## Pd-Ag compound Pd13Ag3 (Amm2, No. 38)
hybrid DFT (HSE06) results
DOS near E_F (about ±0.4 eV): 0.980 states/eV per atom

## Ti-Pt-Zn-Ga compound Ti2Pt12ZnGa (I4/mmm, No. 139)
WC results
theoretical band gap E_g: 0.0 eV

## V-Mo compound V3Mo (Fm-3m, No. 225)
DFT-PBEsol results
average volume per atom: 13 Å³/atom

## tantalum rhenium silicide (Ta9ReSi17) (C2, No. 5)
DFT-PBEsol results
DOS near E_F (about ±0.4 eV): 0.364 states/eV per atom

## HfTiSe3Te (P2_1/m, No. 11), vanadium replacing Ti, 1 in 4
r2SCAN+rVV10 results
near-E_F spin polarization: 36.87 %
net spin magnetisation per cell: 1.605 μ_B
highest spin moment of any atom: 1.667 μ_B

## HfZrAl (P63/mmc)
PET-OMAD-S (machine-learned potential) results
stiffness matrix element C44: 52.30 GPa
highest Γ-point phonon frequency of the simulation cell: 299.2 cm⁻¹
E_mix (ref. Zr2Al and Hf2Al, both P63/mmc): 6.019 meV atom⁻¹
Poisson's ratio (Voigt–Reuss–Hill average): 0.278
polycrystalline P-wave velocity: 4.636 km/s
v_t (polycrystal): 2.570 km/s

## Ti-Co-Ni-Al compound TiCoNi4Al4 (Cm, No. 8), (0 1 0) face, 6.1 Å film
hybrid DFT (HSE06) results
theoretical band gap E_g: 0.0 eV

## HfTa2Nb2C5 (C2/m), (100) surface, 10.6 Å film
DFT-PBEsol results
workfunction: 3.9 eV

## Sr-Cu-Al compound Sr2Cu3Al6 (P31m, No. 157), neutral Cu vacancy, 33-atom cell, from the pure elements
r2SCAN+rVV10 results
energy of formation: 0.9 eV

## La5SiTe4 (I4/m), (100) surface, 10.0 Å film
DFT (r2SCAN) results
mean nearest-neighbour (NN) spacing: 3.065 Å
film thickness (nucleus to nucleus): 9.494 Å
shortest nearest-neighbor distance: 2.971 Å

## Co-Pt-Cu compound CoPt2Cu (R3m, No. 160), (11-20) face, 8.0 Å film
PET-OMat-S (machine-learned potential) results
E_surf: 2.1 J/m²

## Fe-Pt-Ni compound Fe3PtNi4 (I4/mmm, No. 139), Ga replacing Pt, 1 in 4
DFT-PBEsol results
substitution energy E_sub: -0.2 eV

## In3Ga3As4Sb2 (Pmm2), neutral Sb-on-Ga antisite (site 1 of 3), 24-atom cell, from the pure elements
DFT-PBEsol results
energy of formation: 1.7 eV

## strontium magnesium phosphide (Sr3MgP) (Pm-3m, No. 221), Se replacing P, 1 in 8
AM05 results
DOS near E_F (about ±0.4 eV): 0.895 states/eV per atom

## Y10In3Te3 (P-62m)
hybrid DFT (HSE06) results
DOS near E_F (about ±0.4 eV): 0.574 states/eV per atom

## barium tantalum niobium oxide (BaTa3NbO6) (Pmmm, No. 47)
DFT (r2SCAN) results
theoretical band gap E_g: 0.0 eV

## MnAu2Ag6 (C2/m)
DFT-PBEsol results
frequency of the lowest Γ-point optical mode (negative values denote imaginary frequencies): 75.01 cm⁻¹

## Au-Ag-In compound Au3Ag3In2 (P3m1, No. 156), neutral Ag-on-In antisite defect (next to 3 Ag and 6 In), 32-atom cell, from the pure elements
r2SCAN+SOC results
remark: doubtful: it includes the strain energy of another functional's geometry
energy of formation: -0.5 eV

## CdSnPSb (I2_12_12_1, No. 24), In replacing Sn, 1 in 8
PET-OMat-S (machine-learned potential) results
substitution energy E_sub: 0.0 eV

## Pd-Au-Ag-In compound Pd2AuAg2In2 (C2/m, No. 12), neutral Pd-on-Au antisite defect, 28-atom cell
DFT (r2SCAN) results
mean outward NN displacement Δr around the defect: -0.028 Å
maximum host-atom displacement: 0.069 Å

## PuBr3 (Cmcm)
OFR2 results
net magnetic moment μ: 1.2 μB per atom

## indium iron selenide (In7FeSe8) (Cm, No. 8), far pair
BEEF-vdW results
remark: doubtful: the moment doesn't fit the electron count, so bands are partly filled on this k-mesh
theoretical energy gap between occupied and unoccupied states: 0.000 eV

## tungsten molybdenum germanide (WMo2Ge6) (Fmmm, No. 69), (0 0 1) face, 14.0 Å film
MS1 results
workfunction: 4.2 eV

## Hf2WIrO8 (Cmm2), (010) surface, 10.2 Å film
HISS results
workfunction: 4.3 eV

## lanthanum palladium gold phosphide (La2Pd3AuP4) (C222, No. 21), As replacing P (site 2 of 3), 1 in 12
DFT (r2SCAN) results
substitution energy E_sub: 0.2 eV

## barium copper silicide (BaCuSi) (P2_13, No. 198), (0 0 1) face, 13.1 Å film
HISS results
DOS near E_F (about ±0.2 eV): 0.457 states/eV per atom

## Hf5TaC4N2 (P-3m1, No. 164)
DFT (r2SCAN) results
DOS near E_F (about ±0.4 eV): 0.177 states/eV per atom

## PdNi2Ag3In9 (P3m1)
DFT-PBEsol results
DOS near E_F (about ±0.4 eV): 0.308 states/eV per atom

## Cs3Bi3S3Te2Se (Cm, No. 8)
MACE-MPA-0 (machine-learned potential) results
formation enthalpy: -0.7 eV per atom

## Zr-Fe-Co compound Zr5Fe4Co (P4/mmm, No. 123), (1 1 0) face, 6.6 Å film
hybrid DFT (HSE06) results
net magnetic moment μ: 0.7 μB per atom

## AlB3N4 (P-43m), neutral Al vacancy, 64-atom cell, from the pure elements
DFT-PBEsol results
energy of formation: 6.5 eV

## lanthanum copper oxide (La2CuO4) (Cmce, No. 64), Ba replacing La, 1 in 8
vdW-DF2 results
remark: doubtful: it includes the strain energy of another functional's geometry
substitution energy E_sub: 2.5 eV